With CCSD(T)//ωB97X-D3(BJ), we obtain for the gas-phase dissociative ionization e⁻ + AsH2(iPr) → AsH(iPr)⁺ (rearranged) + H + 2 e⁻ (remark: not checked against measurements) a minimum energy thermochemically required for the reaction at 0 K of 10.93 eV. With B2GP-PLYP-D3(BJ)//ωB97X-D3(BJ), we obtain for electron-attachment-induced PH3 loss from gas-phase Mo(CO)5(PH3) giving Mo(CO)5⁻ (remark: not checked against measurements) a minimum energy thermochemically required for the reaction at 0 K of -0.33 eV. With r²SCAN-D4//ωB97X-D3(BJ), we obtain for the gas-phase dissociative ionization e⁻ + GeH3Ph → GeH3⁺ + Ph + 2 e⁻ (remark: not checked against measurements) a minimum energy thermochemically required for the reaction at 0 K of 11.59 eV. Calculations on the gas-phase dissociative electron attachment e⁻ + GeCl(NMe2)2 → Ge(NMe2)2⁻ + Cl with r²SCAN-D4//ωB97X-D3(BJ) (remark: not checked against measurements) yield a minimum energy thermochemically required for the reaction at 0 K of 2.25 eV. With B2GP-PLYP-D3(BJ)//ωB97X-D3(BJ), we obtain for the gas-phase dissociative ionization e⁻ + TiH4 → TiH3⁺ (rearranged) + H + 2 e⁻ (remark: not checked against measurements) a minimum energy thermochemically required for the reaction at 0 K of 9.27 eV. Calculations on the gas-phase ion-pair formation e⁻ + AlMe2(SiH3) → AlMe(SiH3)⁺ + CH3⁻ + e⁻ with CCSD(T)//ωB97X-D3(BJ) (remark: not checked against measurements) yield a minimum energy thermochemically required for the reaction at 0 K of 9.61 eV. With r²SCAN-D4//ωB97X-D3(BJ), we obtain for the gas-phase dissociative electron attachment e⁻ + Ni(dmap)2 → Ni(dmap) + dmap⁻ (dmap: 1-dimethylamino-2-propoxo) (remark: not checked against measurements) a minimum energy thermochemically required for the reaction at 0 K of 2.94 eV. With ωB97M-V//ωB97X-D3(BJ), we obtain for the gas-phase ion-pair formation e⁻ + ScI → Sc⁺ + I⁻ + e⁻ (remark: not checked against measurements; a ground state's spin is unsure) a minimum energy thermochemically required for the reaction at 0 K of 6.43 eV. Calculations on gas-phase negative ion formation via e⁻ + ZnCl(O2CH) → Zn(O2CH) + Cl⁻ with ωB97M-V//ωB97X-D3(BJ) (remark: not checked against measurements) yield a minimum energy thermochemically required for the reaction at 0 K of 0.83 eV. Calculations on the gas-phase ion-pair formation e⁻ + Y(MeCp)2 → Y(MeCp)⁺ + MeCp⁻ + e⁻ with B2GP-PLYP-D3(BJ)//ωB97X-D3(BJ) (remark: not checked against measurements) yield a minimum energy thermochemically required for the reaction at 0 K of 7.95 eV. Calculations on the gas-phase dissociative electron attachment e⁻ + Mo(NtBu)(OH) → Mo(OH)⁻ + NtBu with B2GP-PLYP-D3(BJ)//ωB97X-D3(BJ) (remark: not checked against measurements) yield a minimum energy thermochemically required for the reaction at 0 K of 4.56 eV. With r²SCAN-D4//ωB97X-D3(BJ), we obtain for the gas-phase dissociative ionization e⁻ + AlMe2(iPr) → AlMe2⁺ + iPr + 2 e⁻ (remark: not checked against measurements) a minimum energy thermochemically required for the reaction at 0 K of 8.99 eV. Calculations on the EI fragmentation of gaseous Ni(N2) to Ni⁺ (Ni(N2) + e⁻ → Ni⁺ + N2 + 2e⁻) with r²SCAN-D4//ωB97X-D3(BJ) (remark: not checked against measurements) yield a minimum energy thermochemically required for the reaction at 0 K of 9.17 eV. Calculations on the gas-phase electron-impact dissociative ionization e + AsO2Cl → AsOCl⁺ + O + 2e with PBE0-D3(BJ)//ωB97X-D3(BJ) (remark: not checked against measurements) yield a minimum energy thermochemically required for the reaction at 0 K of 13.34 eV. With r²SCAN-D4//ωB97X-D3(BJ), we obtain for the Br⁻ + TaCl2Br2⁺ ion-pair channel of gas-phase TaCl2Br3 under electron impact (remark: not checked against measurements) a minimum energy thermochemically required for the reaction at 0 K of 6.61 eV. Calculations on gas-phase formation of a rearranged NSi2H6⁺ ion via e⁻ + TaCl4(NSi2H6) → TaCl4 + NSi2H6⁺ + 2e⁻ with PBE0-D3(BJ)//ωB97X-D3(BJ) (remark: not checked against measurements) yield a minimum energy thermochemically required for the reaction at 0 K of 9.70 eV. With ωB97M-V//ωB97X-D3(BJ), we obtain for the gas-phase dissociative ionization e⁻ + MoMeF5 → MoF5 + CH3⁺ + 2 e⁻ (remark: not checked against measurements) a minimum energy thermochemically required for the reaction at 0 K of 10.71 eV. Calculations on the gas-phase electron-impact dissociative ionization e + InBr3(CO) → InBr2(CO)⁺ + Br + 2e with B2GP-PLYP-D3(BJ)//ωB97X-D3(BJ) (remark: not checked against measurements) yield a minimum energy thermochemically required for the reaction at 0 K of 10.69 eV. Calculations on the gas-phase dissociative electron attachment e⁻ + nPrCOOH → CH3CH2CHC(O)OH + H⁻ (parent molecule: butyric acid) with PBE0-D3(BJ)//ωB97X-D3(BJ) (remark: not checked against measurements) yield a minimum energy thermochemically required for the reaction at 0 K of 3.20 eV. With ωB97M-V//ωB97X-D3(BJ), we obtain for the gas-phase DEA pathway from Al(SiH3)Cl to the fragment anion SiH3⁻ and its neutral counterpart AlCl (remark: not checked against measurements) a minimum energy thermochemically required for the reaction at 0 K of -0.58 eV. With PBE0-D3(BJ)//ωB97X-D3(BJ), we obtain for gas-phase negative ion formation via e⁻ + SiOF → SiO + F⁻ (remark: not checked against measurements) a minimum energy thermochemically required for the reaction at 0 K of 0.44 eV. Calculations on the gas-phase dissociative ionization e⁻ + Ta(NtBu)Cl → TaCl⁺ + NtBu + 2 e⁻ with r²SCAN-D4//ωB97X-D3(BJ) (remark: not checked against measurements) yield a minimum energy thermochemically required for the reaction at 0 K of 13.26 eV. Calculations on the gas-phase ion-pair formation e⁻ + MoO2(OEt) → MoO2⁻ + OEt⁺ (rearranged) + e⁻ with r²SCAN-D4//ωB97X-D3(BJ) (remark: not checked against measurements) yield a minimum energy thermochemically required for the reaction at 0 K of 8.84 eV. Calculations on the EI fragmentation of gaseous Cu(PF3) to Cu⁺ (Cu(PF3) + e⁻ → Cu⁺ + PF3 + 2e⁻) with B2GP-PLYP-D3(BJ)//ωB97X-D3(BJ) (remark: not checked against measurements) yield a minimum energy thermochemically required for the reaction at 0 K of 8.17 eV. Calculations on the dipolar dissociation (DD) channel e + CrS3 → S⁻ + [CrS2]⁺ + e (gas phase, rearranged cation) with CCSD(T)//ωB97X-D3(BJ) (remark: not checked against measurements; some of this molecule's thresholds have a large triples correction) yield a minimum energy thermochemically required for the reaction at 0 K of 8.33 eV. Calculations on the gas-phase electron-impact dissociative ionization e + TeF4 → TeF3⁺ + F + 2e with B2GP-PLYP-D3(BJ)//ωB97X-D3(BJ) (remark: not checked against measurements) yield a minimum energy thermochemically required for the reaction at 0 K of 12.77 eV. With PBE0-D3(BJ)//ωB97X-D3(BJ), we obtain for the Cl⁻ + CFCl⁺ ion-pair channel of gas-phase CFCl2 under electron impact (remark: not checked against measurements) a minimum energy thermochemically required for the reaction at 0 K of 9.19 eV. With ωB97M-V//ωB97X-D3(BJ), we obtain for the gas-phase dissociative electron attachment e⁻ + RuCp(SiH3)(CO)2 → Ru(SiH3)(CO)2⁻ + Cp (remark: not checked against measurements) a minimum energy thermochemically required for the reaction at 0 K of 2.78 eV. Calculations on the gas-phase dissociative ionization e⁻ + Mg(NMe2) → Mg⁺ + NMe2 + 2 e⁻ with PBE0-D3(BJ)//ωB97X-D3(BJ) (remark: not checked against measurements) yield a minimum energy thermochemically required for the reaction at 0 K of 8.80 eV. Calculations on the gas-phase ion-pair formation e⁻ + ScH2(NH2) → ScH(NH2)⁺ (rearranged) + H⁻ + e⁻ with CCSD(T)//ωB97X-D3(BJ) (remark: not checked against measurements; a ground state's spin is unsure) yield a minimum energy thermochemically required for the reaction at 0 K of 9.02 eV. Calculations on the gas-phase DEA pathway from NiF(OH) to the fragment anion OH⁻ and its neutral counterpart NiF with PBE0-D3(BJ)//ωB97X-D3(BJ) (remark: not checked against measurements) yield a minimum energy thermochemically required for the reaction at 0 K of 2.57 eV. Calculations on the gas-phase dissociative electron attachment e⁻ + BCl(OMe) → BCl⁻ + OCH3 with B2GP-PLYP-D3(BJ)//ωB97X-D3(BJ) (remark: not checked against measurements) yield a minimum energy thermochemically required for the reaction at 0 K of 4.31 eV.